1. Cr3MgO24S6 [R3]: hybrid DFT (HSE06) theoretical least direct gap 1.10 eV
2. Al(HPO4)(H2PO4)·4H2O [P2_1]: hybrid DFT (HSE06) theoretical least direct gap 7.69 eV, theoretical band gap with spin-orbit coupling 7.67 eV
3. CaO7Si2Ti [C2]: hybrid DFT (HSE06) theoretical least direct gap 4.87 eV, theoretical band gap with spin-orbit coupling 4.87 eV
4. SrCdAsH [P63mc]: DFT (r2SCAN) theoretical least direct gap 1.52 eV
5. C14H9LaN2O10 [P-1]: hybrid DFT (HSE06) theoretical least direct gap 3.54 eV, theoretical band gap with spin-orbit coupling 3.40 eV
6. YMg2Cr3S8 [R-3m]: hybrid DFT (HSE06) theoretical least direct gap 2.72 eV
7. C20H14Cl6Hg3N4 [P-1]: hybrid DFT (HSE06) theoretical least direct gap 2.69 eV, theoretical band gap with spin-orbit coupling 2.52 eV, theoretical least direct gap with spin-orbit coupling 2.69 eV
8. BaCaSn [Pnma]: DFT (r2SCAN) theoretical least direct gap 0.54 eV, theoretical band gap with spin-orbit coupling 0.48 eV
9. C16H20O [P-1]: hybrid DFT (HSE06) theoretical least direct gap 5.28 eV, theoretical band gap with spin-orbit coupling 5.26 eV
10. C13H14ClN3O3Pt [P-1]: r²SCAN+rVV10 theoretical least direct gap 2.13 eV, theoretical band gap with spin-orbit coupling 2.07 eV
11. F6FrK5 [C2/m]: hybrid DFT (HSE06) theoretical least direct gap 7.50 eV, theoretical band gap with spin-orbit coupling 7.20 eV, theoretical least direct gap with spin-orbit coupling 7.20 eV
12. F5MnV [C2/c]: hybrid DFT (HSE06) theoretical least direct gap 3.45 eV
13. Cu2Mg2P4Sr3 [P-3m1]: hybrid DFT (HSE06) theoretical least direct gap 1.65 eV, theoretical band gap with spin-orbit coupling 0.96 eV
14. As4Ba2CaIn2 [C2/m]: r²SCAN+rVV10 theoretical least direct gap 0.62 eV
15. C12H32Se2Si4 [P-1]: hybrid DFT (HSE06) theoretical least direct gap 4.73 eV, theoretical band gap with spin-orbit coupling 4.52 eV
16. HfO4Ti [I4_1md]: hybrid DFT (HSE06) theoretical least direct gap 4.16 eV, theoretical band gap with spin-orbit coupling 3.96 eV, theoretical least direct gap with spin-orbit coupling 4.16 eV [experiment: HfO4Ti (orthorhombic, Pbcn): optical gap 3.42 eV (film, annealed, indirect allowed transition, XPS Hf:Ti 0.38:0.62, optical absorption)]
17. CsMgPbRb [P2_1/m]: hybrid DFT (HSE06) theoretical least direct gap 0.42 eV, theoretical band gap with spin-orbit coupling 0.18 eV, theoretical least direct gap with spin-orbit coupling 0.40 eV
18. C9H8MnO8 [P-1]: hybrid DFT (HSE06) theoretical least direct gap 3.57 eV
19. AgLi2Sb [F-43m]: hybrid DFT (HSE06) theoretical least direct gap 0.84 eV, theoretical band gap with spin-orbit coupling 0.65 eV, theoretical least direct gap with spin-orbit coupling 0.65 eV
20. RaCuCmS3 [Cmcm]: hybrid DFT (HSE06) theoretical least direct gap 2.41 eV, theoretical band gap with spin-orbit coupling 2.14 eV
21. Na4Ag2AsP [Amm2]: hybrid DFT (HSE06) theoretical least direct gap 1.28 eV, theoretical band gap with spin-orbit coupling 1.24 eV
22. Br2Ca3Ge [Immm]: hybrid DFT (HSE06) theoretical least direct gap 0.77 eV, theoretical band gap with spin-orbit coupling 0.60 eV
23. Al2LaNdO6 [Imm2]: DFT (r2SCAN) (remark: 4f levels left out) theoretical least direct gap 4.29 eV
24. trigonal GeSb4Te7: GW (G0W0@r²SCAN) theoretical least direct gap 0.59 eV, quasiparticle weight at valence top 0.76, quasiparticle weight at conduction bottom 0.76